Computed values

At the LDA level, a 2D sheet of Mo2SSe3 (biaxially strained in plane by -0.8%) shows a hole mass (harmonic mean over directions) of 0.702 m_e, an energy relative to the unstrained cell of 1.857 meV/atom and a mean in-plane stress, positive in tension of -1.268 N/m.
At the r2SCAN+D3(BJ) level, In3AlGa2P6 [P31m] (ε_biax = +2% in the (0001) plane) shows a volume of 23.4 Å³/atom.
According to r2SCAN, LiBiZr2O6 [Pmm2] has a calculated smallest direct gap of 3.127 eV.
At the PBE level, Cu2InAlO4 [P2/m] shows a mean electron mass of 0.54 m_e.
At the PBE level, Na2NiTiO4 [P2/m] (ε_biax = +1.5% in the (100) plane, all other strains zero) (remark: doubtful) shows a mean electron mass of 1.91 m_e.
At the PBE+U level, Gd3Cu4Ga4 [Cm] shows a net moment of 0.00 μB/atom.
At the SCAN level, TiRuIr2O8 [Cmm2] (+1.6% uniaxial strain along [010]) shows a density of states within about 0.4 eV of the Fermi level of 0.458 states/eV per atom.
According to r2SCAN, In2Ga3Sb3N8 [Pm] has a density of 6.329 g/cm³, a mean distance to the nearest neighbour of 2.005 Å, a lattice constant a of 6.928 Å, a lattice constant b of 3.329 Å, a lattice constant c of 10.43 Å and a β of the conventional cell of 91.52 °.
At the rev-vdW-DF2 level, Ba2ZrHfO6 [Fm-3m] shows a mean electron mass of 0.47 m_e.
At the PBE level, Nb2FeC2 [P4/mbm] shows a lattice constant a of 5.811 Å and a lattice constant c of 3.216 Å.
At the PBE level, CaOsO3 [I4/mcm] shows a volume of 12.0 Å³/atom.
According to PBE, Hf2ZrNbO8 [C222] has an energy of formation of -3.24 eV/atom.